DFT results

According to r²SCAN+rVV10, AlSi$_6$C$_6$NH (P-3m1, trigonal) (orbitals: Al C H N Si) has a calculated minimum vertical gap of the isolated monolayer minus its band gap of 0.00 eV, a depth of the highest occupied state below the vacuum level in an isolated layer of 1.25 eV, a work function difference ΔΦ between the two faces of a free-standing layer of 0.00 eV, a calculated E$_g$(monolayer) − E$_g$(bulk) of -0.13 eV and a 2D magnetization M$_{2D}$ of a freestanding layer of 0 μB per nm².

At the r²SCAN+rVV10 level, Sn$_2$S$_3$ (R-3, rhombohedral) (orbitals: S Sn) shows a calculated minimum vertical gap of the isolated monolayer minus its band gap of 0.17 eV, a depth of the highest occupied state below the vacuum level in an isolated layer of 5.45 eV, a work function difference ΔΦ between the two faces of a free-standing layer of 0.00 eV, a calculated E$_g$(monolayer) − E$_g$(bulk) of 0.71 eV and a 2D magnetization M$_{2D}$ of a freestanding layer of 0 μB per nm².